Calculations on an anatase cell of 8 TiO2 units in which indium replaces 1 of the titanium atoms and chlorine replaces 1 of the oxygen atoms (lowest arrangement found, stress-free, space group P1, the ideal anatase cell's axes a ≤ b, single domain at 0 K and fixed strain) with LDA (remark: the same calculation in r2SCAN+rVV10 missed its lab check; functionals give different forms of the anatase cell; functionals disagree on how polar it is; the cell is polar, so this may be a frozen ferroelectric's response; one mode may be slightly unstable) yield an effective k value along a over ±1 MV/cm of 55.6, a P(1 MV/cm) − P(0) along a in the stiffer sense of 4.73 μC/cm², a dielectric energy density under 1 MV/cm applied in the less polarizable sense along a of 2.26 J/cm³, an electric-field-induced polarisation at 1 MV/cm along the softer of the ±a directions of 4.95 μC/cm² and an a-axis stored energy density U at 1 MV/cm for the softer polarity of 2.38 J/cm³. Calculations on a F_i center in zinc-blende Si0.5Ge0.5 (an ordered alloy, charge 0, spin 1/2, about Cs symmetry) with PBEsol on HSE06 geometries (remark: this charge is never the stable one) yield a spin population summed over all F atoms of 0.03 electrons, a spin population summed over all Ge atoms of 0.53 electrons and a spin population summed over all Si atoms of 0.45 electrons. With r2SCAN on r2SCAN+rVV10 geometries, we obtain for Y_Zr–V_O complex at the 180° (010) domain wall in orthorhombic Pca2_1 ZrO2 (with the tetragonal pattern reversed and the polar layers in register, which is locally Pbca, charge +1, defect at (0, 0, 0) and (-0.25, -0.25, 0.25) of the non-polar parent's cell, 3-fold O site, one defect per 54 Å² of wall, wall moving with oxygen crossing the cation plane) (remark: not checked against measurements) a clean-wall barrier for an equal wall area of 0.688 eV. Calculations on gaseous AsFBr⁻ (singlet, anion of: bromofluoroarsenic) with B2GP-PLYP-D3(BJ)//ωB97X-D3(BJ) (remark: a ground state's spin is unsure) yield an electronic energy of the triplet state with respect to the singlet state of 0.02 eV.